Simulation summary

Calculations on Al₃F₁₈Gd₂La [Immm] with HISS (remark: doubtful: it includes the strain energy of another functional's geometry) yield a LaAlF₆–GdAlF₆ mixing energy (Fm-3m endmembers as reference) of 2.958 meV/atom.